{"compound": "HfCuSi2", "space_group": "P4/nmm, no. 129", "method": "HSE06", "average volume per atom [Å³/atom]": 15.2}
{"compound": "C6H4BrNO3", "space_group": "P21/c", "system": "at 2 GPa", "method": "PBE0", "calculated minimum direct band gap [eV]": 2.901}
{"compound": "VRu2TiN4", "space_group": "P3m1, no. 156", "method": "r2SCAN", "average volume per atom [Å³/atom]": 9.7}
{"compound": "Mg4ZrScFe2Rh8", "space_group": "I4/mmm", "method": "PBEsol", "average volume per atom [Å³/atom]": 14.7}
{"compound": "ZnMn2TiO6", "space_group": "R3, no. 146", "system": "biaxial ε∥ = -1.5%, (0001) plane", "method": "PET-OMat-S (machine-learned potential)", "energy relative to the unstrained structure [meV per atom]": 5.113, "direction-averaged in-plane stress σip (positive for tension) [GPa]": -5.154}
{"compound": "FePdSe4", "space_group": "R-3, no. 148", "method": "PBEsol", "density of states N(E) averaged over approximately EF ± 0.4 eV [states/eV per atom]": 0.651, "energy per atom referenced to the P21/c atomic arrangement [meV per atom]": 23.45}
{"compound": "MgMnTeO6", "space_group": "P312, no. 149", "system": "under an applied pressure of 8 GPa", "method": "mTASK", "remark": "not the ground state", "maximum atom-resolved spin moment [μ_B]": 3.065}
{"compound": "Mg2HgSe2Te", "space_group": "Cm, no. 8", "method": "PBEsol", "remark": "doubtful", "hole conductivity effective mass (directional harmonic mean) [m_0]": 0.294}
{"compound": "InSe", "space_group": "I4/mmm, no. 139", "system": "biaxial ε∥ = -3%, (110) plane", "measured": "unstrained InSe (phase not stated): band gap = 1.25 eV", "method": "r²SCAN+D3(BJ)", "calculated band gap [eV]": 0.00}
{"compound": "Y4RuNi3", "space_group": "I4/mmm, no. 139", "system": "I4/mmm atomic arrangement with 42% mixed pairs", "method": "PBEsol", "enthalpy of formation [eV atom⁻¹]": -0.34}
{"compound": "Nb4WSe10", "space_group": "R3m, no. 160", "method": "r²SCAN+rVV10", "density of states N(E) averaged over approximately EF ± 0.4 eV [states/eV per atom]": 0.579}
{"compound": "SnGeP4Te8", "space_group": "C2/m, no. 12", "method": "rev-vdW-DF2", "enthalpy of formation [eV atom⁻¹]": 0.07}
{"compound": "Y2Mn2CSi2", "space_group": "C2/m, no. 12", "system": "spin polarisation off", "method": "r2SCAN", "remark": "doubtful: it includes the strain energy of another functional's geometry", "energy referenced to the solution from a ferromagnetic initial guess [meV per Mn atom]": 133.3}
{"compound": "WVS2Se2", "space_group": "P-6m2, no. 187", "method": "rVV10", "lowest zone-centre optic mode frequency (negative when imaginary) [cm-1]": 27.87}
{"compound": "UNi4Al", "space_group": "F-43m, no. 216", "system": "+3% biaxial (001) strain at constant perpendicular cell length", "method": "PBEsol", "lowest zone-centre optic mode frequency (negative when imaginary) [cm-1]": -47.67}
{"compound": "RbKCu2H4", "space_group": "F-43m", "method": "r2SCAN", "enthalpy of formation [eV atom⁻¹]": -0.14}
{"compound": "In2Ga5P7", "space_group": "R3m", "method": "r2SCAN", "conduction-band effective mass [m_0]": 0.19}
{"compound": "Na6AsPS8", "space_group": "Pm, no. 6", "system": "under uniaxial strain of +1% in the [001] direction", "method": "vdW-DF-cx", "remark": "doubtful", "hole conductivity effective mass (directional harmonic mean) [m_0]": 4.716}
{"compound": "SrAu4Sb4", "space_group": "I4/m, no. 87", "method": "PET-OMAD-S (machine-learned potential)", "enthalpy of formation [eV atom⁻¹]": -0.27}
{"compound": "Fe4CoNi15", "space_group": "P4/mmm, no. 123", "system": "under uniaxial strain of -3% in the [110] direction", "method": "r2SCAN", "net magnetization [μ_B/atom]": 1.28}
{"compound": "UNi2P2O10", "space_group": "P-1, no. 2", "method": "PBEsol", "remark": "doubtful", "hole conductivity effective mass (directional harmonic mean) [m_0]": 5.662}
{"compound": "Mn2Ir4GaAl", "space_group": "P4/mmm, no. 123", "method": "PBEsol+DMFT", "max. long-lived d moment (PM state) [μ_B]": 3.723, "largest equal-time local magnetic moment of any d shell [μ_B]": 3.863}
{"compound": "V2MnSn5Si", "space_group": "C2, no. 5", "system": "+3.6% biaxial (001) strain at constant perpendicular cell length", "method": "r2SCAN", "calculated band gap [eV]": 0.00}
{"compound": "InTaP2O8", "space_group": "C2/m, no. 12", "method": "HSE06+BSE", "reflectance at 589 nm [%]": 10.60, "RI at 589 nm": 1.965}